PBE0-D3(BJ)//ωB97X-D3(BJ) run on gaseous IrCp(C2H4)(CO), name: carbonyl(cyclopentadienyl)(ethylene)iridium (remark: not checked against measurements; the ion is at best metastable) finished: vertical electron detachment energy of the anion = 0.76 eV
ωB97M-V//ωB97X-D3(BJ) run on gaseous GaH3(PMe3), name: trihydrido(trimethylphosphine)gallium (remark: not checked against measurements; the ion is at best metastable) finished: VDE of the anionic complex of weakly interacting fragments = 1.12 eV
PBE0-D3(BJ)//ωB97X-D3(BJ) run on gaseous BH3(thf), name: trihydrido(tetrahydrofuran)boron (remark: not checked against measurements; the ion is at best metastable) finished: VDE of the anionic complex of weakly interacting fragments = 0.45 eV
r2SCAN-D4//ωB97X-D3(BJ) run on gaseous IrCp(CO)(PMe3), name: carbonyl(cyclopentadienyl)(trimethylphosphine)iridium (remark: not checked against measurements; the ion is at best metastable) finished: vertical electron detachment energy of the anion = 0.80 eV
ωB97M-V//ωB97X-D3(BJ) run on gaseous CH2(SiCl3)2, name: bis(trichlorosilyl)methane (remark: not checked against measurements) finished: vertical electron detachment energy of the anion = 2.85 eV
B2GP-PLYP-D3(BJ)//ωB97X-D3(BJ) run on gaseous ZrI2, name: zirconium diiodide (remark: not checked against measurements; a ground state's spin is unsure; probably a little low, as the bonds to iodine come out too short) finished: vertical electron detachment energy of the anion = 1.57 eV
CCSD(T)//ωB97X-D3(BJ) run on gaseous IrOCl, name: chlorooxoiridium (remark: not checked against measurements; a ground state's spin is unsure) finished: vertical electron detachment energy of the anion = 2.69 eV
ωB97M-V//ωB97X-D3(BJ) run on gaseous ClO2F, name: fluorodioxochlorine (remark: not checked against measurements; spin-contaminated) finished: negative-ion vertical detachment energy (ion considerably stretched) = 3.97 eV
r2SCAN-D4//ωB97X-D3(BJ) run on gaseous W(OH)2, name: dihydroxotungsten (remark: not checked against measurements) finished: vertical electron detachment energy of the anion = 0.99 eV
PBE0-D3(BJ)//ωB97X-D3(BJ) run on gaseous SnMe2I2, name: diiododimethyltin (remark: not checked against measurements; probably a little low, as the bonds to iodine come out too short) finished: vertical electron detachment energy of the anion = 2.61 eV
r2SCAN-D4//ωB97X-D3(BJ) run on gaseous Mo(CO)(NO), name: carbonyl(nitrosyl)molybdenum (remark: not checked against measurements; the double hybrid and the other functionals disagree; not a one-electron transition, so may not be a spectrum's first strong band) finished: vertical electron detachment energy of the anion = 1.26 eV
ωB97M-V//ωB97X-D3(BJ) run on gaseous Hf(NCO)2, name: bis(isocyanato)hafnium (remark: not checked against measurements; spin-contaminated) finished: vertical electron detachment energy of the anion = 1.53 eV
ωB97M-V//ωB97X-D3(BJ) run on gaseous Sb2, name: diantimony (remark: not checked against measurements; spin-contaminated) finished: vertical electron detachment energy of the anion = 1.42 eV
PBE0-D3(BJ)//ωB97X-D3(BJ) run on gaseous Hf(SiMe3)(OMe)3, name: trimethoxo(trimethylsilyl)hafnium (remark: not checked against measurements; the ion is at best metastable) finished: vertical electron detachment energy of the anion = 0.71 eV
ωB97M-V//ωB97X-D3(BJ) run on gaseous CF2=CFCH=CH2, name: 1,1,2-trifluoro-1,3-butadiene (remark: not checked against measurements) finished: vertical electron detachment energy of the anion = 1.15 eV
B2GP-PLYP-D3(BJ)//ωB97X-D3(BJ) run on gaseous Ni(CO)3(NCMe), name: (acetonitrile)tricarbonylnickel (remark: not checked against measurements; spin-contaminated) finished: VDE of the anionic complex of weakly interacting fragments = 1.32 eV